Simulation summary

[ωB97M-V/SMD//B3LYP-D4] the second transition state in the aqueous oxidation of the Si-Si bond of Si(SiH3)2(OH)-SiH3 (a cluster model of silicon) by H2SO5, 3 further explicit waters, etchant at 1 mol/L, its parts already together, multistep oxidation; at this point: Si-O forms, Si-Si breaks, O-O breaks and H transfer: Si-Si Wiberg bond order (bond to the leaving group) = 0.83, intrinsic atomic orbital charge on the central Si = 0.66 e, intrinsic atomic orbital charge on the leaving Si = 0.36 e
[r²SCAN] non-crystalline In–Ga–Zn oxide with [In]:[Ga]:[Zn] = 10:1:1, O atom (neighbours Ga at 1.86 Å (which has 4 O), In at 2.05 Å (5 O), In at 2.28 Å (6 O), In at 2.57 Å (6 O); 2.08 Å from the defect) at an O vacancy (charge +2; the missing O was bonded to 2 In and 1 Ga; nearest metals In at 2.0 Å, In at 2.2 Å, Ga at 2.3 Å, In at 3.6 Å and Zn at 3.8 Å) (remark: such values missed their lab check; a learned potential made the glass; includes a lasting rearrangement of the glass): quadrupole coupling C_Q of ¹⁷O = 4.50 MHz, field-gradient asymmetry η = 0.42
[rev-vdW-DF2] RhCl(CO)2 on the (111) surface of rhodium (remark: this method missed its lab check): adsorption energy (negative if bound) = -3.58 eV, formation energy (against Rh(s), CH4(g), H2O(g), HCl(g) and H2(g)) = 1.46 eV
[r2SCAN-D4//PBE0-D3(BJ)] gas-phase reaction ZnHF → Zn + HF (remark: not checked against measurements): activation enthalpy at 298 K (one step) = 266.0 kJ/mol
[PBEsol (partly with r2SCAN force constants) + T-matrix and Boltzmann transport] β-silicon nitride [P63/m], substitutional Sc impurity at the Si site, charge state -1, free-carrier scattering neglected, defect concentration 1 × 10²⁰ cm⁻³, directionally averaged (remark: the same calculation in r2SCAN missed its lab check on dopants that give free carriers; the defect's scattering is probably a little low; this method makes the pure crystal's conductivity far too high): added thermal resistivity at 300 K = 8.7 m K/kW
[BEEF-vdW on rescaled rev-vdW-DF2 geometries] atomic hydrogen adsorbed on the silicon-terminated (110) surface of Mo3Si, H at its most stable site, 1.5 atoms/nm² (remark: the same calculation in rev-vdW-DF2 missed its lab check on pure metals): adsorption energy (H taken from gaseous ½ H2, negative if exothermic) = 0.06 eV
[r2SCAN+rVV10] α-cristobalite SiO2(101) with 4.9 single silanols per nm², etch step (*O)3SiF + H2S(g) → (*O)2SiF(SH) + *OH (H2S breaking the Si-O back bond), 1.63 nm² cell (remark: not checked against measurements): adsorption energy before reaction (negative if bound) = -0.48 eV, reaction energy (from the separated reactants to the product) = 1.10 eV, reaction energy (from the separated reactants to the product, at the best site found) = 0.35 eV
[PBE0-D3(BJ)//ωB97X-D3(BJ)] gaseous Cr(CO)4, name: tetracarbonylchromium (remark: a ground state's spin is unsure): adiabatic ionization energy = 6.89 eV
[RPBE//r2SCAN+rVV10] SrF2(111), reaction Sr(acac)* + F* + Sn(acac)2(g) → Sr(acac)2* + SnF(acac)(g) at a top Sr atom (originally bonded to 7 F), 1.29 nm² cell (remark: not checked against measurements; crowded by its periodic images): reaction energy of the ligand's uptake = 0.84 eV
[r2SCAN+rVV10] porous methylated silica glass (SiCOH) containing two CH3 groups per three Si (modeled by Si27C18O45H54), reaction Si-O + NH3 → Si-NH2 + H-O of one molecule with one Si-O bond, at one typical 1.63 Å bond of the attacked SiO4 unit, leaving O shared by 2 Si with a bond angle of 137°, molecule adjacent prior to reaction (remark: the glass is a bond-switching model): Bader charge of the attacked Si = 3.27 e, Bader charge of the leaving O = -1.65 e, Bader charge of the molecule's N = -1.18 e, Bader charge of the transferred H = 0.42 e
[r2SCAN+rVV10] a-Al2O3 with a surface OH coverage of 7.2 per nm², hexafluoroacetylacetone (enol) adsorbed, lateral cell area: 1.11 nm² (remark: one patch of a glass that a learned potential made; the slab has a lower form): change in the cell's dipole moment on adsorption (positive if its positive end points outward) = -0.03 e Å, zero-point correction to the adsorption energy = 0.01 eV, harmonic entropy of adsorption (250 °C, 1 bar) = -212 J/(mol K)
[RPBE//rev-vdW-DF2] the reaction SiF4* → SiF3* + F* on Mo(110) precovered with 14.3 Si per nm², 1.12 nm² cell (remark: not checked against measurements): reaction energy (each species adsorbed separately) = 0.13 eV
[PBEsol at r2SCAN's lattice] β-gallium oxide, complex formed by the O self-interstitial and the O self-interstitial, charge -2, Ci symmetry, local vibrational mode: the only one, mainly a stretch of O-O (remark: its lab check passed, but had no case like this): harmonic wavenumber = 1003 cm-1
[scalar-relativistic r2SCAN] pair of neutral F and Cr atoms in vacuum, lowest state found, V(r)/(Z_1Z_2e²/4πε_0r) (remark: not checked against measurements): screening function (0.125 Å apart) = 0.426, screening function (0.15 Å apart) = 0.372, screening function (0.2 Å apart) = 0.283, screening function (0.25 Å apart) = 0.220, screening function (0.3 Å apart) = 0.175, screening function (0.35 Å apart) = 0.143
[rev-vdW-DF2] H2O_ad on N-term. ε-TaN(10-11): zero-point energy change on adsorption = 0.09 eV, net Bader charge on the adsorbate = 0.00 e, work function change on adsorption (one adsorbate per 1.12 nm²) = -0.42 eV, highest harmonic wavenumber of the adsorbate = 3629 cm-1
[HSE06 on r2SCAN+rVV10 geometries] polar o-phase Hf0.5Zr0.5O2 (Pca2_1) doped with Y on 6.25% of cation sites, with 1.56% of the O sites vacant for charge compensation and a further 1.56% vacant uncompensated, σ = 0, one Hf15Zr15Y2O62 SQS supercell, coherent polarization reversal with polar/spacer layer exchange (remark: not checked against measurements; an electronic state is unsure): switching barrier = 41.6 meV per formula unit